Crystal & Case & Theory & Remark & a_iso(⁹¹Zr) [MHz] \\
\hline
monoclinic ZrO₂ & Zrᵢ defect, charge -1, spin 1/2, about C1 symmetry, nucleus: Zr with 7 O at 2.04 to 2.34 Å, 4.19 Å from the atom with the most spin & DD-PBE0 on HSE06 geometries & hardly checked against measurements for such a metal; much of the isotropic part may be the PAW potential's error; the isotropic part is numerically unsure by about 3 MHz; the orbital term is left out, and may be large; the isotropic part lacks core polarization & -9.05 \\